reaction AlH(CH<sub>3</sub>)<sub>2</sub>* + TaI<sub>5</sub>* → AlH(CH<sub>3</sub>)<sub>2</sub>I* + TaI<sub>4</sub>* on the Al-terminated Al<sub>3</sub>Ta(110) surface / optB88-vdW//rev-vdW-DF2 (remark: this method puts whole depositions too far uphill) / energy of reaction with all species adsorbed separately: -1.08 eV
reaction CN* → C* + N* on Si-terminated ZrSi2(021) (axes c < a < b) / optB88-vdW//rev-vdW-DF2 (remark: not checked against measurements) / energy of reaction with all species adsorbed separately: -0.93 eV
the reaction AlH(CH3)* → Al(CH3)* + H* on Al-terminated RuAl(100) / RPBE//rev-vdW-DF2 (remark: this method puts whole depositions too far uphill) / energy of reaction with all species adsorbed separately: 0.69 eV
chlorine abstraction from CpTiCl3* by AlI<sub>2</sub>* to yield CpTiCl2* and AlClI<sub>2</sub>* on the Al-terminated (110) surface of γ-TiAl / RPBE//rev-vdW-DF2 (remark: this method puts whole depositions too far uphill; may include the slab's own magnetism) / energy of reaction with all species adsorbed separately: -0.40 eV
splitting of RuH(PF<sub>2</sub>)* into co-products RuH* and PF<sub>2</sub>* on the (0001) face of ruthenium / r2SCAN+rVV10//rev-vdW-DF2 (remark: this method puts whole depositions too far uphill) / energy of reaction with all species adsorbed separately: 0.08 eV
MoOF(a) → MoO(a) + F(a) on the Mo(111) facet / RPBE//rev-vdW-DF2 (remark: this method puts whole depositions too far uphill) / energy of reaction with all species adsorbed separately: -0.02 eV
amorphous Si<sub>44</sub>N<sub>62</sub>H<sub>26</sub> (a model of SiN:H at 20 at.% H concentration), reaction Si-H + H2 → Si-H + H2 of one molecule with one Si-H bond, one site selected for low final-state energy, d(Si–H) = 1.47 Å, attacked Si with 1 H and 3 N neighbors, leaving H with 1 Si / r2SCAN+rVV10 (remark: this method missed its lab check on reaction energies; the glass is a bond-switching model; an exchange, so it measures only a rearrangement of the glass) / reaction energy ΔE (from the isolated molecule and bare glass, byproduct released as gas, negative if favorable): 0.00 eV
Al(Me-amd)(CH<sub>3</sub>)<sub>2</sub>(ads) → Al(CH<sub>3</sub>)<sub>2</sub>(ads) + Me-amd(ads) on Al<sub>3</sub>Sc(111) (Al/Sc-terminated), Me-amd: N,N'-dimethylacetamidinate / optB88-vdW//rev-vdW-DF2 (remark: this method puts whole depositions too far uphill) / energy of reaction with all species adsorbed separately: -0.23 eV
O<sub>2</sub>* -> 2 O* on Si-terminated Mo<sub>5</sub>Si<sub>3</sub>(110) / RPBE//rev-vdW-DF2 (remark: not checked against measurements) / energy of reaction with all species adsorbed separately: -4.03 eV
the reaction CH* + O* → OH* + C* on Cu(111) / optB88-vdW//rev-vdW-DF2 (remark: not checked against measurements) / energy of reaction with all species adsorbed separately: 0.72 eV
the reaction SiCl2F* → SiClF* + Cl* on Si-terminated NbSi2(10-12) / r2SCAN+rVV10//rev-vdW-DF2 (remark: not checked against measurements) / energy of reaction with all species adsorbed separately: -0.41 eV
reaction of adsorbed Zn(C<sub>2</sub>H<sub>5</sub>) with adsorbed WF<sub>6</sub> to form adsorbed Zn(C<sub>2</sub>H<sub>5</sub>)F and WF<sub>5</sub> on W(110) / optB88-vdW//rev-vdW-DF2 (remark: this method puts whole depositions too far uphill; an adsorbed state has a lower form, perhaps behind a barrier; an adsorbate has partly split) / energy of reaction with all species adsorbed separately: -1.70 eV
IrF<sub>6</sub>* + H* → IrF<sub>5</sub>* + HF* step on the (211) surface of Ir / r2SCAN+rVV10//rev-vdW-DF2 (remark: this method puts whole depositions too far uphill) / energy of reaction with all species adsorbed separately: -0.79 eV
otherwise clean Si(001)-2×1 with one Ge atom substituted at the nearest equivalent top-layer site that is not bonded to the site, reaction H* + H* → H2(g) (recombinative desorption) at neighbouring atoms of two dimers in one row (Si-H and Si-H), slab model with a 2.36 nm² lateral cell / HSE06-D3(BJ)//r2SCAN+rVV10 (remark: not checked against measurements; a bare dimer is flat rather than buckled in some state) / ΔE to the non-interacting products (reaction energy): 1.84 eV / reaction energy with products still adsorbed: 2.09 eV
amorphous Al2O3 with 7.2 OH per nm², reaction WCl5 → WCl4* + Cl*, 1.11 nm² cell / rev-vdW-DF2//r2SCAN+rVV10 (remark: not checked against measurements; one patch of a glass that a learned potential made; other bonds change too; the product is barely a minimum; the slab has a lower form) / adsorbed-product state energy with respect to the isolated reactants: -1.46 eV
amorphous SiO<sub>2</sub> with an areal fluorine density of 4.1 atoms/nm², etch step (*O)2SiF2 + HF(g) + HF(g) → (*O)SiF3 + *OH + HF(g) (HF breaking the Si-O back bond, with a second HF as the proton's relay), central Si with r(Si–F) = 1.56, 1.58 Å and r(Si–O) = 1.60, 1.61 Å before reaction, scissile bond 1.61 Å, A<sub>cell</sub> = 1.45 nm² / rev-vdW-DF2//r2SCAN+rVV10 (remark: not checked against measurements; one patch of a glass that a learned potential made; one site of one small amorphous model; the surface is metastable, as it has a lower form) / E<sub>rxn</sub> (non-interacting products minus non-interacting reactants): -0.30 eV / adsorbed product complex energy with respect to the isolated reactants: -0.76 eV / E<sub>des</sub> of the gaseous product: 0.45 eV
pristine (100) surface of TiN, reaction [C2H6N]* + Ru(EtCp)(dmpd) → dmpd* + [C2H6N]Ru(EtCp)* (Ru(EtCp)(dmpd) = (2,4-dimethylpentadienyl)(ethylcyclopentadienyl)ruthenium) at a full inhibitor layer of bis(dimethylamino)dimethylsilane (bound by SiMe2(NMe2)2 → SiC4H12N* + C2H6N*; 1.1 per nm²), less one molecule per cell,, 1.78 nm² of surface per supercell / r2SCAN+rVV10 (remark: not checked against measurements; a structure isn't fully relaxed; its electronic state is in doubt; other bonds change too) / adsorbed-product state energy with respect to the isolated reactants: 0.56 eV
non-crystalline HfO<sub>2</sub> with 6.7 surface OH groups per square nanometer, reaction O-H* + HfCp(NMe2)3 → O-Hf(C5H5)(NMe2)2* + HNMe2 (HfCp(NMe2)3 = (cyclopentadienyl)tris(dimethylamido)hafnium) at a full inhibitor layer of aniline (bound by aniline + OH* → C6H6N* + H2O; 4.2 per nm²), 1.19 nm² of surface per supercell / optB88-vdW//r2SCAN+rVV10 (remark: not checked against measurements; a surface atom is drawn up, over an unknown barrier; one patch of a glass that a learned potential made) / reaction energy to the fully separated products, referenced to the separated reactants: 0.61 eV
reaction C2* → 2 C* on N-terminated ε-TaN(10-11) / RPBE//rev-vdW-DF2 (remark: not checked against measurements) / energy of reaction with all species adsorbed separately: 0.95 eV
SiCl2CH3* → SiClCH3* + Cl* on Si-terminated TiSi(210) (b < c < a) / optB88-vdW//rev-vdW-DF2 (remark: not checked against measurements) / energy of reaction with all species adsorbed separately: -0.01 eV
decomposition of adsorbed Al(acac)I into adsorbed AlI and adsorbed acetylacetonate on IrAl(110) with Al/Ir termination, acac: acetylacetonate / optB88-vdW//rev-vdW-DF2 (remark: this method puts whole depositions too far uphill) / energy of reaction with all species adsorbed separately: 0.99 eV
non-crystalline TiO<sub>2</sub> with 4.1 surface OH groups per square nanometer, reaction [C4H9S]* + MoCl5 → Cl* + [C4H9S]MoCl4 at a full inhibitor layer of butanethiol (bound by BuSH + OH* → C4H9S* + H2O; 2.7 per nm²), less one molecule per cell,, 1.46 nm² of surface per supercell / rev-vdW-DF2//r2SCAN+rVV10 (remark: not checked against measurements; one patch of a glass that a learned potential made; the separated products may be too high) / reaction energy to the fully separated products, referenced to the separated reactants: -0.63 eV
reaction (Cp)* → cyclo[CCHCHCHCH]* + H* on Ni-terminated δ-Ni2Si(100) (axes b < a < c) / RPBE//rev-vdW-DF2 (remark: not checked against measurements) / energy of reaction with all species adsorbed separately: 0.62 eV
reaction AlCl2* + CoCl2* → AlCl3* + CoCl* on the Al/Co-terminated CoAl(110) surface / r2SCAN+rVV10//rev-vdW-DF2 (remark: this method puts whole depositions too far uphill; the energy of spin polarization is rev-vdW-DF2's; the program warned about an electronic state; the slab's lower magnetic state isn't used) / energy of reaction with all species adsorbed separately: 0.21 eV
splitting of Rh(CH<sub>2</sub>CHCH<sub>2</sub>)(CH<sub>2</sub>CHCH)* into co-products Rh(CH<sub>2</sub>CHCH<sub>2</sub>)* and CH<sub>2</sub>CHCH* on the (111) face of rhodium / r2SCAN+rVV10//rev-vdW-DF2 (remark: this method puts whole depositions too far uphill; the slab's lower magnetic state isn't used) / energy of reaction with all species adsorbed separately: 0.45 eV
CHC(CH)NCH(a) → CHCCH(a) + HCN(a) at the Si-terminated CoSi<sub>2</sub>(111) surface / optB88-vdW//rev-vdW-DF2 (remark: not checked against measurements) / energy of reaction with all species adsorbed separately: 0.18 eV
reaction Ti(C6H6)* → Ti(cyclo[CCHCHCHCHCH])* + H* on Al-terminated Al3Ti(110) / r2SCAN+rVV10//rev-vdW-DF2 (remark: this method puts whole depositions too far uphill; may include the slab's own magnetism) / energy of reaction with all species adsorbed separately: 0.72 eV
Nb(110) with 7.3 F per nm² on its terrace, etch step *NbF2 + *F → NbF3(g) (the Nb is an adatom, and takes F from the terrace), 1.23 nm² cell / r2SCAN+rVV10 (remark: not checked against measurements) / ΔE<sub>rxn</sub> (to adsorbed products): 0.72 eV
amorphous WO3 with 4.1 OH per nm² (a model of tungsten's native oxide), carrying the product of O-H* + MoO2Cl2 → O-MoO2Cl* + HCl, reaction MoO2Cl* + H2 → MoHO2* + HCl, 1.46 nm² of surface per supercell / optB88-vdW//r2SCAN+rVV10 (remark: not checked against measurements; one patch of a glass that a learned potential made; the precursor's own reaction is doubtful) / adsorbed-product state energy with respect to the isolated reactants: 1.01 eV / reaction energy to the fully separated products, referenced to the separated reactants: 1.34 eV / net reaction energy with reactants and products at infinite separation and the surface annealed: 1.20 eV / gaseous product desorption energy: 0.33 eV
the reaction SiClF2* → SiF2* + Cl* on Si-terminated tetragonal WSi2(112) / r2SCAN+rVV10//rev-vdW-DF2 (remark: not checked against measurements) / energy of reaction with all species adsorbed separately: -0.31 eV
H-terminated Si(111) (one H per surface Si atom), etch step (*Si)GeH2Cl → *SiH + GeHCl(g) (GeHCl leaving), simulation box with 1.15 nm² in-plane area / RPBE//r2SCAN+rVV10 (remark: r2SCAN+rVV10 missed its lab check on desorption) / net energy change of the reaction ending in isolated products: 0.90 eV
non-crystalline Al<sub>3</sub>O<sub>3</sub>N, reaction Al-N + H2O → Al-OH + H-N of one molecule with one Al-N bond, at a 1.82 Å scissile bond chosen as representative, where the attacked aluminum has 2 O and 2 N ligands and the leaving nitrogen binds 4 Al, its other bonds at 106°, 115° and 127° to this one / r2SCAN+rVV10 (remark: this method missed its lab check on reaction energies; a learned potential made the glass; other bonds change too; the search is unsure in glasses with a metal; the attacked bond doesn't fully break) / overall reaction energy from the free gas molecule and guest-free glass to the product (negative if downhill): 0.00 eV